- cubic ordered In0.25Al0.75P in P-43m, Cu interstitial defect, atomically ordered alloy, growth limit most favourable to defect formation, copper chemical potential of 0 eV measured from the element: r2SCAN with HSE06 band edges (remark: a lower state may be missing; not checked against measurements) defect formation energy ΔHD,q (q = +1, EF = EV) -0.19 eV, defect formation energy ΔHD,q (q = -1, EF = EV) 4.72 eV, formation energy with the Fermi level at midgap 1.01 eV
- gas-phase dissociation W(O)Et4 → WEt4 + O: ωB97M-V//ωB97X-D3(BJ) (remark: not checked against measurements) bond dissociation energy at 0 K 6.33 eV
- an Al vacancy near the interface of pseudomorphic Al0.5Ga0.5N on GaN(0001), 4.1 Å into the Al0.5Ga0.5N from interface 1, the Ga face, (0001), of GaN against Al0.5Ga0.5N, at a site bonded to 4 N, Fermi level at the VBM of GaN, against fcc Al: HISS (remark: one site in one model; the defect moves or rebonds away from this site; not converged with the cell's size; a hybrid's energy for a metal is a doubtful reference; not checked against measurements) E_f (q = +4) 6.10 eV, E_f (q = +3) 6.62 eV
- breaking of the Ti-O bond in a cluster model of TiO2, Ti(OH)2F-OTi(OH)3, on reaction with F⁻ in the aqueous phase, with 3 extra explicit water molecules and 1 M etchant, route where the new group first attaches to the metal: ωB97M-V/SMD//B3LYP-D4 (remark: this method missed its lab check; includes the metal's uptake of water; the metal may hold too few waters; forms with a further bridge, which can be much lower, were left out) relative electronic energy of the product complex (separated reactants set to zero) -93.1 kJ/mol